clean W(110), ordered monolayer of the phosphonic acid C11H25O4P (R-PO(OH)2 → RPO3H* + ½ H2, R = 11-hydroxyundecyl), coverage 4.04 molecules nm⁻², 2 per surface cell by rev-vdW-DF2 (remark: this kind of calculation missed its lab check; such changes were mostly too negative) => work function difference (coated minus uncoated) -3.09 eV
bare Cu(111), ordered monolayer of the phosphonic acid C10H6F17O3P (R-PO(OH)2 → RPO3* + H2, R = 1H,1H,2H,2H-perfluorodecyl), 3.04 molecules per nm², 1 per cell by BEEF-vdW on rev-vdW-DF2 geometries (remark: this kind of calculation missed its lab check; such changes were mostly too negative) => work function difference (coated minus uncoated) 1.41 eV
bare Cu2O(111), ordered monolayer of the amine C8H19N (R-NH2 → RNH2*, R = octyl), 3.23 molecules per nm², 1 per cell by optB88-vdW on rev-vdW-DF2 geometries (remark: this kind of calculation missed its lab check; such changes were mostly too negative; a non-stoichiometric surface may be more stable; includes a rearrangement of the surface) => work function shift relative to the uncoated surface, from the vacuum potential step in the absence of band bending -2.48 eV
clean Ru(0001), ordered monolayer of the thiol C6H6S (R-SH → RS* + ½ H2, R = phenyl), coverage 3.97 molecules nm⁻², 2 per surface cell by rev-vdW-DF2 (remark: this kind of calculation missed its lab check; such changes were mostly too negative) => work function difference (coated minus uncoated) -2.12 eV
bare (101)-oriented anatase TiO2 substrate, ordered monolayer of the phosphonic acid C10H6F17O3P (R-PO(OH)2 → RPO3H* + H*, R = 1H,1H,2H,2H-perfluorodecyl, H* on a surface anion), coverage 3.45 molecules nm⁻², 2 per surface cell by r2SCAN+rVV10 on rev-vdW-DF2 geometries (remark: this kind of calculation missed its lab check; such changes were mostly too negative) => work function shift relative to the uncoated surface, from the vacuum potential step in the absence of band bending 0.43 eV
bare α-Al2O3(0001), ordered monolayer of the alcohol C8H18O (R-OH → RO* + H*, R = octyl, H* on a surface anion), 3.41 molecules per nm², 2 per cell by r2SCAN+rVV10 on rev-vdW-DF2 geometries (remark: this kind of calculation missed its lab check; such changes were mostly too negative; protons moved, so the layer isn't quite the equation's product; a surface atom has sunk, which raises the work function, and another form may be as low) => work function shift relative to the uncoated surface, from the vacuum potential step in the absence of band bending -0.35 eV
bare m-HfO2(-111) surface, ordered monolayer of the phosphonic acid C11H26NO3P (R-PO(OH)2 → RPO3H* + H*, R = 11-aminoundecyl, H* on a surface anion), coverage 2.29 molecules nm⁻², 1 per surface cell by r2SCAN+rVV10 on rev-vdW-DF2 geometries (remark: this kind of calculation missed its lab check; such changes were mostly too negative; protons moved, so the layer isn't quite the equation's product) => work function shift relative to the uncoated surface, from the vacuum potential step in the absence of band bending -1.89 eV
bare Co(0001), ordered monolayer of the sulfonic acid C18H38O3S (R-SO3H → RSO3* + ½ H2, R = octadecyl), 4.76 molecules per nm², 1 per cell by r2SCAN+rVV10 on rev-vdW-DF2 geometries (remark: this kind of calculation missed its lab check; such changes were mostly too negative) => work function difference (coated minus uncoated) -2.09 eV
bare m-WO3(001) surface, ordered monolayer of the phosphonic acid C2H7O3P (R-PO(OH)2 → RPO3H* + H*, R = ethyl, H* on a surface anion), coverage 1.84 molecules nm⁻², 1 per surface cell by BEEF-vdW on rev-vdW-DF2 geometries (remark: this kind of calculation missed its lab check; such changes were mostly too negative; protons moved, so the layer isn't quite the equation's product) => work function shift relative to the uncoated surface, from the vacuum potential step in the absence of band bending -1.17 eV
bare (100)-oriented TiN surface, ordered monolayer of the phosphonic acid C6H7O3P (R-PO(OH)2 → RPO3* + H2, R = phenyl), coverage 4.48 molecules nm⁻², 2 per surface cell by BEEF-vdW on rev-vdW-DF2 geometries (remark: this kind of calculation missed its lab check; such changes were mostly too negative) => work function difference (coated minus uncoated) 0.62 eV
clean Mo(110), ordered monolayer of the phosphonic acid C18H39O3P (R-PO(OH)2 → RPO3H* + ½ H2, R = octadecyl), coverage 4.09 molecules nm⁻², 2 per surface cell by r2SCAN+rVV10 on rev-vdW-DF2 geometries (remark: this kind of calculation missed its lab check; such changes were mostly too negative) => work function difference (coated minus uncoated) -2.08 eV